## In3ZrSc12 (space group No. 123), gallium atom occupying an indium lattice site (Ga_In) (site 2 of 2), substituted fraction x = 1/6
HSE06 results
density of states N(E) averaged over approximately EF ± 0.4 eV: 1.040 states/eV per atom

## PbHgTe2 (space group No. 123)
WC results
remark: doubtful
density of states N(E) averaged over approximately EF ± 0.4 eV: 0.499 states/eV per atom

## AlTa (space group No. 194)
HSE06 results
density of states N(E) averaged over approximately EF ± 0.4 eV: 0.324 states/eV per atom

## Sc2Pt4AlSi3 (space group P-4m2), neutral Sc-on-Pt antisite (site 3 of 3), 40-atom cell
HSE06 results
density of states N(E) averaged over approximately EF ± 0.4 eV: 0.366 states/eV per atom

## InRhGd4 (space group No. 216), germanium atom occupying an indium lattice site (Ge_In), substituted fraction x = 1/4
mBEEF results
density of states N(E) averaged over approximately EF ± 0.4 eV: 0.860 states/eV per atom
spin polarisation in the vicinity of the Fermi level: 10.04 %
total spin magnetic moment of the cell: 121.7 Bohr magnetons
largest atomic spin magnetic moment: 7.171 Bohr magnetons

## D03 GaFe3, scandium atom occupying a gallium lattice site (Sc_Ga), with 12.5% scandium
SOGGA results
density of states N(E) averaged over approximately EF ± 0.4 eV: 0.948 states/eV per atom
spin polarisation in the vicinity of the Fermi level: -27.84 %
total spin magnetic moment of the cell: 47.31 Bohr magnetons
largest atomic spin magnetic moment: 2.359 Bohr magnetons

## Ni6AuZn5 (space group P2/m), neutral Zn vacancy (next to 8 Ni and 4 Zn), 24-atom cell
HISS results
density of states N(E) averaged over approximately EF ± 0.4 eV: 0.258 states/eV per atom

## Sn4Ni2Co (space group No. 166), iron atom occupying a nickel lattice site (Fe_Ni), substituted fraction x = 1/8
HSE12s results
density of states N(E) averaged over approximately EF ± 0.4 eV: 0.327 states/eV per atom
spin polarisation in the vicinity of the Fermi level: 2.20 %
largest atomic spin magnetic moment: 3.352 Bohr magnetons

## Zr7TiN8 (space group P4/mmm), neutral N vacancy (site 3 of 4), 32-atom cell
LDA results
density of states N(E) averaged over approximately EF ± 0.4 eV: 0.370 states/eV per atom

## In9Y2La (space group No. 123)
HSE12 results
density of states N(E) averaged over approximately EF ± 0.4 eV: 0.351 states/eV per atom

## Cu2AuMg (space group No. 139), palladium atom occupying a gold lattice site (Pd_Au), with 20% palladium
PBEsol results
density of states N(E) averaged over approximately EF ± 0.4 eV: 0.302 states/eV per atom

## ordered Si0.5Ge8.5C (space group No. 8), middle pair
r²SCAN results
density of states N(E) averaged over approximately EF ± 0.4 eV: 0.096 states/eV per atom
defect pairing energy (negative when pairing is favourable): 0.265 eV

## Cu3Au-type Pt3V, silver atom occupying a platinum lattice site (Ag_Pt), substituted fraction x = 1/24
PBEsol results
density of states N(E) averaged over approximately EF ± 0.4 eV: 0.988 states/eV per atom
spin polarisation in the vicinity of the Fermi level: 70.36 %
total spin magnetic moment of the cell: 10.71 Bohr magnetons
largest atomic spin magnetic moment: 1.513 Bohr magnetons

## C15 ThMg2
PBEsol results
density of states N(E) averaged over approximately EF ± 0.4 eV: 0.988 states/eV per atom

## TiZrN (space group No. 59)
AM05 results
density of states N(E) averaged over approximately EF ± 0.4 eV: 0.712 states/eV per atom

## InHf4MgC2 (space group No. 187), mercury atom occupying an indium lattice site (Hg_In), substituted fraction x = 1/4
r²SCAN results
density of states N(E) averaged over approximately EF ± 0.4 eV: 0.464 states/eV per atom

## OsPuB4 (space group No. 65), cobalt atom occupying an osmium lattice site (Co_Os), substituted fraction x = 1/4
LDA results
remark: not the ground state
density of states N(E) averaged over approximately EF ± 0.4 eV: 0.931 states/eV per atom
spin polarisation in the vicinity of the Fermi level: 65.94 %
total spin magnetic moment of the cell: 17.46 Bohr magnetons
largest atomic spin magnetic moment: 4.041 Bohr magnetons

## InPd3As (space group No. 1), neutral indium monovacancy (V_In) (site 1 of 2), 30-atom host supercell
OFR2 results
density of states N(E) averaged over approximately EF ± 0.4 eV: 0.424 states/eV per atom

## ordered Hf2In0.5Ga0.5 (space group No. 124), neutral indium monovacancy (V_In), 24-atom host supercell
HSE06 results
density of states N(E) averaged over approximately EF ± 0.4 eV: 0.676 states/eV per atom

## NbCuIn2 (space group P4/mmm), neutral Cu-on-In antisite, 32-atom cell
HSEsol results
density of states N(E) averaged over approximately EF ± 0.4 eV: 0.247 states/eV per atom

## VWMoRu (space group F-43m), neutral Mo vacancy, 32-atom cell
mBEEF results
density of states N(E) averaged over approximately EF ± 0.4 eV: 0.985 states/eV per atom

## Pd2PtFe9 (space group No. 164)
PBEsol results
density of states N(E) averaged over approximately EF ± 0.4 eV: 1.187 states/eV per atom
spin polarisation in the vicinity of the Fermi level: -38.28 %
largest atomic spin magnetic moment: 2.664 Bohr magnetons

## CuCo4Ti3 (space group No. 166)
PBEsol results
density of states N(E) averaged over approximately EF ± 0.4 eV: 0.777 states/eV per atom

## RuLaSi2 (space group No. 11), barium atom occupying a lanthanum lattice site (Ba_La), substituted fraction x = 1/8
r²SCAN+SOC results
density of states N(E) averaged over approximately EF ± 0.4 eV: 0.402 states/eV per atom